A neutral native nitrogen interstitial (N_i) in anti-NiAs-type NNb (N-rich limit, 36-atom supercell) was studied in PET-MAD-S 1.6 (machine-learned potential), where its ΔEf equals 4.39 eV.
A neutral nitrogen vacancy defect (Vac_N) (site 1 of 4) in Hf8N5 in P-4m2, #115 (N-rich limit, 26-atom supercell) was studied in DFT (PBEsol), where its ΔEf equals 4.18 eV.